crystal & symmetry & functional & result \\
\hline
Pu2Rh3Ga & R-3m, #166 & r2SCAN meta-GGA & main component Vzz of the EFG tensor at Rh -10.3 ×10²¹ V/m²; asymmetry parameter of the electric field gradient at Rh 0.98; main component Vzz of the EFG tensor at Ga -7.63 ×10²¹ V/m²; asymmetry parameter of the electric field gradient at Ga 0.06; Ga NQCC (absolute value) 31.6 MHz; maximum gallium nuclear quadrupole resonance (NQR) frequency 15.8 MHz \\
Bi2SbAs & R3m & r2SCAN+rVV10 & main component Vzz of the EFG tensor at Sb -3.44 ×10²¹ V/m²; asymmetry parameter of the electric field gradient at Sb 0.00; Sb NQCC (absolute value) 45.1 MHz; maximum antimony nuclear quadrupole resonance (NQR) frequency 13.5 MHz; main component Vzz of the EFG tensor at As -5.13 ×10²¹ V/m²; asymmetry parameter of the electric field gradient at As 0.00 \\
La4ZnIn3 & P4/mmm, #123 & r2SCAN meta-GGA & main component Vzz of the EFG tensor at Zn 2.39 ×10²¹ V/m²; asymmetry parameter of the electric field gradient at Zn 0.00; Zn NQCC (absolute value) 7.06 MHz; maximum zinc nuclear quadrupole resonance (NQR) frequency 2.12 MHz \\
NiSiSb & P2_1/c, #14 & r2SCAN meta-GGA & main component Vzz of the EFG tensor at Sb 9.94 ×10²¹ V/m²; asymmetry parameter of the electric field gradient at Sb 0.38; Sb NQCC (absolute value) 131 MHz; maximum antimony nuclear quadrupole resonance (NQR) frequency 38.1 MHz \\
Cs2Au2P2S6 & C2/m, #12 & r2SCAN+rVV10 & main component Vzz of the EFG tensor at Cs 4.81 ×10²¹ V/m²; asymmetry parameter of the electric field gradient at Cs 0.72; Cs NQCC (absolute value) 0.399 MHz; maximum cesium nuclear quadrupole resonance (NQR) frequency 0.081 MHz; main component Vzz of the EFG tensor at P -2.15 ×10²¹ V/m²; asymmetry parameter of the electric field gradient at P 0.42 \\
PdRe2O8 & P-3, #147 & r2SCAN+rVV10 & main component Vzz of the EFG tensor at Re -3.26 ×10²¹ V/m²; asymmetry parameter of the electric field gradient at Re 0.00; Re NQCC (absolute value) 153 MHz; maximum rhenium nuclear quadrupole resonance (NQR) frequency 45.9 MHz \\
AgZn5Al4 & C2/m & r2SCAN meta-GGA & main component Vzz of the EFG tensor at Ag -3.26 ×10²¹ V/m²; asymmetry parameter of the electric field gradient at Ag 0.85 \\
YV2Ru2 & I4/mmm, #139 & r2SCAN meta-GGA & main component Vzz of the EFG tensor at Y 1.88 ×10²¹ V/m²; asymmetry parameter of the electric field gradient at Y 0.00; main component Vzz of the EFG tensor at V 3.22 ×10²¹ V/m²; asymmetry parameter of the electric field gradient at V 0.00; V NQCC (absolute value) 4.04 MHz; maximum vanadium nuclear quadrupole resonance (NQR) frequency 0.867 MHz \\
RbSn2BrCl4 & I4/mcm, #140 & r2SCAN+rVV10 & main component Vzz of the EFG tensor at Rb 0.32 ×10²¹ V/m²; asymmetry parameter of the electric field gradient at Rb 0.00; Rb NQCC (absolute value) 1.04 MHz; maximum rubidium nuclear quadrupole resonance (NQR) frequency 0.519 MHz; main component Vzz of the EFG tensor at Sn 12.9 ×10²¹ V/m²; asymmetry parameter of the electric field gradient at Sn 0.95 \\
LiCm(CO3)2 & C2/c & r2SCAN meta-GGA & main component Vzz of the EFG tensor at Li -0.122 ×10²¹ V/m²; asymmetry parameter of the electric field gradient at Li 0.30; Li NQCC (absolute value) 0.118 MHz; maximum lithium nuclear quadrupole resonance (NQR) frequency 0.060 MHz; main component Vzz of the EFG tensor at C 3.06 ×10²¹ V/m²; asymmetry parameter of the electric field gradient at C 0.05 \\
C24H20AsI & I-4 & r2SCAN+rVV10 & main component Vzz of the EFG tensor at As 0.61 ×10²¹ V/m²; asymmetry parameter of the electric field gradient at As 0.00; As NQCC (absolute value) 4.61 MHz; maximum arsenic nuclear quadrupole resonance (NQR) frequency 2.30 MHz; main component Vzz of the EFG tensor at I 3.97 ×10²¹ V/m²; asymmetry parameter of the electric field gradient at I 0.00 \\
Ra2AcBiO6 & R-3, #148 & r2SCAN meta-GGA & main component Vzz of the EFG tensor at Ac 10.4 ×10²¹ V/m²; asymmetry parameter of the electric field gradient at Ac 0.00; main component Vzz of the EFG tensor at O 7.62 ×10²¹ V/m²; asymmetry parameter of the electric field gradient at O 0.16; O NQCC (absolute value) 4.72 MHz; maximum oxygen nuclear quadrupole resonance (NQR) frequency 1.41 MHz \\
Ag2NiCr2S6 & C2/m, #12 & r2SCAN meta-GGA & main component Vzz of the EFG tensor at Ag -19.9 ×10²¹ V/m²; asymmetry parameter of the electric field gradient at Ag 0.08; main component Vzz of the EFG tensor at Ni 1.64 ×10²¹ V/m²; asymmetry parameter of the electric field gradient at Ni 0.13; Ni NQCC (absolute value) 6.41 MHz; maximum nickel nuclear quadrupole resonance (NQR) frequency 3.21 MHz \\
C2H12Cl4N6Zn & P-1, #2 & r2SCAN+rVV10 & main component Vzz of the EFG tensor at Zn 1.81 ×10²¹ V/m²; asymmetry parameter of the electric field gradient at Zn 0.57; Zn NQCC (absolute value) 5.35 MHz; maximum zinc nuclear quadrupole resonance (NQR) frequency 1.52 MHz \\
Zr2Co3Sn & P6_3/mmc, #194 & r2SCAN meta-GGA & main component Vzz of the EFG tensor at Zr -0.18 ×10²¹ V/m²; asymmetry parameter of the electric field gradient at Zr 0.00; Zr NQCC (absolute value) 0.749 MHz; maximum zirconium nuclear quadrupole resonance (NQR) frequency 0.225 MHz; main component Vzz of the EFG tensor at Co -3.03 ×10²¹ V/m²; asymmetry parameter of the electric field gradient at Co 0.06 \\
Cs3NbBr7 & Cm, #8 & r2SCAN+rVV10 & main component Vzz of the EFG tensor at Nb -12.3 ×10²¹ V/m²; asymmetry parameter of the electric field gradient at Nb 0.70; Nb NQCC (absolute value) 95.5 MHz; maximum niobium nuclear quadrupole resonance (NQR) frequency 15.3 MHz \\
BaY2F8 & P4/mmm, #123 & r2SCAN meta-GGA & main component Vzz of the EFG tensor at Ba -19.6 ×10²¹ V/m²; asymmetry parameter of the electric field gradient at Ba 0.00; Ba NQCC (absolute value) 112 MHz; maximum barium nuclear quadrupole resonance (NQR) frequency 55.8 MHz; main component Vzz of the EFG tensor at Y 2.90 ×10²¹ V/m²; asymmetry parameter of the electric field gradient at Y 0.52 \\
CuCd2(AsO4)2 & P-1, #2 & r2SCAN+U & main component Vzz of the EFG tensor at As -3.87 ×10²¹ V/m²; asymmetry parameter of the electric field gradient at As 0.67; As NQCC (absolute value) 29.1 MHz; maximum arsenic nuclear quadrupole resonance (NQR) frequency 15.6 MHz \\
Au6Sn2Ge & C2/m, #12 & r2SCAN meta-GGA & main component Vzz of the EFG tensor at Sn -13.9 ×10²¹ V/m²; asymmetry parameter of the electric field gradient at Sn 0.32; main component Vzz of the EFG tensor at Ge -12.6 ×10²¹ V/m²; asymmetry parameter of the electric field gradient at Ge 0.36; Ge NQCC (absolute value) 59.6 MHz; maximum germanium nuclear quadrupole resonance (NQR) frequency 9.83 MHz \\
RhPdGe & Pnma & r2SCAN meta-GGA & main component Vzz of the EFG tensor at Ge -6.06 ×10²¹ V/m²; asymmetry parameter of the electric field gradient at Ge 0.78; Ge NQCC (absolute value) 28.7 MHz; maximum germanium nuclear quadrupole resonance (NQR) frequency 4.55 MHz \\
Sr8P5Te & I-4, #82 & r2SCAN+rVV10 & main component Vzz of the EFG tensor at Te 4.96 ×10²¹ V/m²; asymmetry parameter of the electric field gradient at Te 0.00 \\
FeSb3(PO4)4 & Pm, #6 & r2SCAN+U & main component Vzz of the EFG tensor at Fe -10.3 ×10²¹ V/m²; asymmetry parameter of the electric field gradient at Fe 0.74 \\
MgHg4Se5 & I-4m2, #119 & r2SCAN+rVV10 & main component Vzz of the EFG tensor at Mg 0.51 ×10²¹ V/m²; asymmetry parameter of the electric field gradient at Mg 0.00; Mg NQCC (absolute value) 2.45 MHz; maximum magnesium nuclear quadrupole resonance (NQR) frequency 0.735 MHz \\
Ca2AlRhO6 & P2_1/c, #14 & r2SCAN meta-GGA & main component Vzz of the EFG tensor at Ca -2.11 ×10²¹ V/m²; asymmetry parameter of the electric field gradient at Ca 0.71; Ca NQCC (absolute value) 2.08 MHz; maximum calcium nuclear quadrupole resonance (NQR) frequency 0.422 MHz; main component Vzz of the EFG tensor at Al -0.18 ×10²¹ V/m²; asymmetry parameter of the electric field gradient at Al 0.32 \\